Computed values

We ran r2SCAN on a (10-10)-oriented surface of Zr3IrNi2Zn3 (space group No. 189) (d_slab = 18.3 Å) and found that its mean NN distance is 2.578 Å, its slab thickness between the outermost nuclei is 16.65 Å and its shortest interatomic distance is 2.478 Å.

When a (010)-oriented surface of Sc3AsTe3 (space group No. 11) (d_slab = 3.9 Å) is calculated with LDA, the calculated band-gap energy is 0.79 eV.

We ran r2SCAN on the neutral point defect Po_i in lanthanum polonide (space group No. 225) (periodic cell with 32 atoms) and found that its greatest distance moved by any host atom is 0.495 Å.

We ran r2SCAN+SOC on the point defect Ba_Sr in Sr2CaPt7Si2 (space group No. 12) (on 1 of 6 sublattice sites) and found that its DOS within ~0.4 eV of EF is 0.347 states/eV per atom.

When the point defect Sb_Si in ThSi2-type yttrium disilicide (space group No. 141) (on 1 of 36 sublattice sites) is calculated with vdW-DF-cx (remark: doubtful: it includes the strain energy of another functional's geometry), the energy of substitution is 1.16 eV.

We ran r2SCAN on the (110) surface of Fr5HF4 (space group I4/m) (13.7 Å film) and found that its calculated lowest direct band-gap energy E_dir is 3.408 eV.

We ran HSE06 on the point defect Rh_In in cubic indium(III) nitride (on 1 of 16 sublattice sites) and found that its calculated largest spacing between adjacent energy levels near the Fermi level is 0.394 eV and its calculated ε(lowest unoccupied) − ε(highest occupied) is 0.000 eV. As measured, undoped InN (zincblende, F-43m) has a band gap of 0.61 eV (direct).

We ran vdW-DF2 on the neutral point defect Al_Ag in AgCu2Al2 (space group No. 127) (periodic cell with 40 atoms) and found that its DOS within ~0.4 eV of EF is 0.295 states/eV per atom.